Computed values

Calculations on InGaAlBAs2N2 (space group #1) with PBEsol (remark: doubtful: the cell and its end members may not have kept one structure) yield a formation energy referenced to the I-4 phases of InGaAlBAs4 and InGaAlBN4 of 119.7 meV per atom.